First-principles data

ScTaO4 (010) surface in C2/c, No. 15, 10.8 Å thick layer | PBE | electron affinity: 2.9 eV
L11 NiCu in R-3m, (11-20) surface, 8.6 Å film | EAM (force field) | surface energy: 2.8 J/m²
BiSbSe3 (100) surface in Pnma, No. 62, 17.4 Å thick layer | PBEsol | ionization potential: 5.2 eV
hexagonal NbB2 | PBEsol | volume: 9 Å³ per atom
perovskite BaZrS3, neutral vacant sulfur site (Va_S) (next to 1 Zr), simulation box of 40 atoms | r²SCAN | mean outward shift of the defect site's first shell of neighbours: 0.267 Å | largest shift of a host atom: 0.273 Å
beta-Ga2O3 (100) surface, 6.0 Å thick layer | PET-OMat-S (machine-learned potential) | surface energy: 0.4 J/m²
InGa2N3 in Cmc21, (110) surface, 9.9 Å film | PBEsol | theoretical smallest direct gap: 1.055 eV
body-centered tetragonal ZnO, neutral native oxygen interstitial (O_i), (001)-oriented, in-plane biaxial strain of +3%, supercell size 32 atoms | PBEsol | largest shift of a host atom: 0.786 Å